Calculated properties

* Fe₂YGe₂ in No. 139: LDA density of states within about 0.4 eV of the Fermi energy 1.004 states/eV per atom, maximum local spin moment 0.005 μB
* NbTa₂Hf₃C₆ in No. 164: mBEEF density of states within about 0.4 eV of the Fermi energy 0.269 states/eV per atom